We ran r²SCAN+rVV10 on tetragonal BaAg2Sb2 [No. 129] and found that its distance between the nearest silver and antimony atoms is 2.72 Å and its distance between the nearest barium and antimony atoms is 3.64 Å.
We ran r2SCAN on monoclinic LiPb2IO6 [No. 12] and found that its distance between the nearest iodine and oxygen atoms is 1.88 Å, its distance between the nearest lithium and oxygen atoms is 2.14 Å and its distance between the nearest lead and oxygen atoms is 2.63 Å.
When cubic NbVWMo [No. 216] is calculated with r2SCAN, the distance between the nearest niobium and molybdenum atoms is 2.73 Å, the distance between the nearest niobium and vanadium atoms is 2.73 Å and the distance between the nearest vanadium and tungsten atoms is 2.73 Å.
When tetragonal NiIr2 [No. 139] is calculated with r2SCAN, the distance between the nearest nickel and iridium atoms is 2.59 Å.
We ran r²SCAN+U on tetragonal LaCuTa2O7Br [No. 123] and found that its distance between the nearest tantalum and oxygen atoms is 1.78 Å, its distance between the nearest copper and oxygen atoms is 1.84 Å, its distance between the nearest lanthanum and oxygen atoms is 2.66 Å and its distance between the nearest copper and bromine atoms is 2.75 Å.
We ran r2SCAN on tetragonal Sc2Mg3Ag2Au [No. 115] and found that its distance between the nearest scandium and silver atoms is 2.86 Å, its distance between the nearest scandium and gold atoms is 2.86 Å, its distance between the nearest magnesium and silver atoms is 2.91 Å and its nearest-neighbour Mg–Mg distance is 2.96 Å.
When rhombohedral Y3Ir7B2 [No. 166] is calculated with r2SCAN, the distance between the nearest iridium and boron atoms is 2.17 Å, the nearest-neighbour Ir–Ir distance is 2.69 Å, the distance between the nearest yttrium and boron atoms is 3.11 Å and the distance between the nearest yttrium and iridium atoms is 3.11 Å.
We ran r²SCAN+rVV10 on rhombohedral K4UNp3S8 [No. 166] and found that its distance between the nearest neptunium and sulfur atoms is 2.83 Å, its distance between the nearest uranium and sulfur atoms is 2.83 Å and its distance between the nearest potassium and sulfur atoms is 3.19 Å.
When Fr2HgSe2 [Pbam] is calculated with r²SCAN+rVV10, the distance between the nearest mercury and selenium atoms is 2.43 Å and the distance between the nearest francium and selenium atoms is 3.75 Å.
When hexagonal Sc6RuSb2 [No. 189] is calculated with r2SCAN, the distance between the nearest scandium and ruthenium atoms is 2.68 Å and the distance between the nearest scandium and antimony atoms is 2.99 Å.
We ran r2SCAN on hexagonal Ba2Mg6Sn3 [No. 189] and found that its distance between the nearest magnesium and tin atoms is 2.87 Å and its distance between the nearest barium and tin atoms is 3.70 Å.
When YAm2O6 [Immm] is calculated with r2SCAN, the distance between the nearest americium and oxygen atoms is 2.27 Å and the distance between the nearest yttrium and oxygen atoms is 2.35 Å.
When hexagonal MoFeGa [No. 189] is calculated with r2SCAN, the distance between the nearest iron and gallium atoms is 2.49 Å and the distance between the nearest molybdenum and iron atoms is 2.55 Å.
We ran r2SCAN on orthorhombic NGO [No. 62] and found that its distance between the nearest gallium and oxygen atoms is 1.98 Å and its distance between the nearest neodymium and oxygen atoms is 2.36 Å.
When orthorhombic CsMnHfS3 [No. 63] is calculated with r2SCAN, the distance between the nearest manganese and sulfur atoms is 2.32 Å, the distance between the nearest hafnium and sulfur atoms is 2.61 Å and the distance between the nearest cesium and sulfur atoms is 3.49 Å.
We ran r2SCAN on Ce(TeO3)2 [P21/c] and found that its distance between the nearest tellurium and oxygen atoms is 1.87 Å and its distance between the nearest cerium and oxygen atoms is 2.23 Å.